Simulation summary

ordered Ta2.5Nb2.5Ru in P2/c, (2,2) superlattice / r2SCAN / mean distance from Ta to its 8 nearest neighbours: 2.822 Å / mean distance from Nb to its 8 nearest neighbours: 2.820 Å
B2Ir3Sc in P6/mmm / PBEsol / density of states within about 0.4 eV of the Fermi level: 0.414 states/eV per atom
MgCdZnHgSe4 in Pmm2, 1 + 1 superlattice / LDA (remark: doubtful: it includes the strain energy of another functional's geometry) / energy of formation: -0.63 eV/atom
Ag2Al2Cu2MnZn in P4/mmm, (2,2) superlattice / r2SCAN / density of states within about 0.4 eV of the Fermi level: 0.309 states/eV per atom / spin polarisation near the Fermi level: -20.17 % / largest spin moment on one atom: 3.775 μB
Ge2Ta3Ti3 in R32, (1,1) superlattice / r2SCAN / density of states within about 0.4 eV of the Fermi level: 1.151 states/eV per atom
FeMnSiV in Pmm2, (4,4) superlattice / rMS-RPBEl / net moment: 1.05 μB/atom
ordered Y2CSe0.5S0.5 in R3m, (2,2) superlattice / HSE06 / volume: 19.5 Å³/atom
HfPd2Cu in P4/mmm / PBEsol / calculated band gap: 0.00 eV